Computed values

- NiSi2 [Fm-3m], free-standing 4.04 nm thick (111) film, 39 atomic layers, both faces Si-terminated and cut 0.78 Å above the next Ni layer: PBEsol on rescaled r2SCAN geometries Fermi-level DOS per atom 0.307 states/(eV atom)
- RuAl [Pm-3m], substrate-free layer, 0.43 nm thick, parallel to the (111) plane, 5 atomic layers, both faces Al-terminated: RPBE on rescaled r2SCAN geometries (remark: functionals differ widely on its moments) Fermi-level DOS per atom 0.940 states/(eV atom)
- CoSi [P213], substrate-free layer, 1.1 nm thick, parallel to the (100) plane, 20 atomic layers, both faces Co/Si-terminated and cut 0.87 Å above the next Co/Si layer, with 5.2 H atoms/nm² adsorbed in an ordered layer on the top face: RPBE on rescaled r2SCAN geometries (remark: functionals differ widely on its moments) Fermi-level DOS normalized per conductor atom 0.681 states/(eV atom)
- RhAl [Pm-3m], anti-site disordering, long-range order parameter 0.51, where 1 is ordered and 0 random: PBEsol (remark: the lattice partly rebuilt itself on relaxing; a cell changed shape, which a film might not allow; not fully relaxed) Fermi-level DOS per atom 0.49 states/(eV atom), E − E_perfect per atom 0.398 eV/atom